Calculated properties

According to r2SCAN meta-GGA, Ba2Fe3O7 in R3m has an average volume per atom of 18.4 Å3/atom.
At the r2SCAN meta-GGA level, TaCO4 in R-3 shows an enthalpy of formation of -2.27 eV/atom.
According to r2SCAN+rVV10, a (001)-oriented surface of Ru2OBr2Cl4 in C2/m has an ionization potential (IP) of 7.15 eV.
According to PBEsol+DMFT at 600 K with a fixed double counting, L10 CoPt in P4/mmm (double counting: fixed, kelvin: 600) has a percentage of magnetic-ion-derived states at the poorer edge of the DMFT gap Eg, reported as 0 if Eg is zero or set by a wide band of 0.00 % and a DMFT average long-lived local moment per Co atom of 1.40 Bohr magnetons.